Calculated properties

Compound	Space group	Functional	Result
TiUK2N4	P2/m, monoclinic	HSE06 hybrid DFT	calculated direct gap Eg^dir 1.95 eV; calculated Eg (with SOC) 1.66 eV; calculated lowest direct energy gap with spin–orbit effects 1.94 eV
Na2MnSiO7C	P2_1/m, monoclinic	HSE06 hybrid DFT	calculated direct gap Eg^dir 3.41 eV
Ca2FeAsO6	P4mm	r2SCAN+U	calculated direct gap Eg^dir 2.80 eV
Co3F8·2H2O	P-1	r2SCAN+U	calculated direct gap Eg^dir 0.96 eV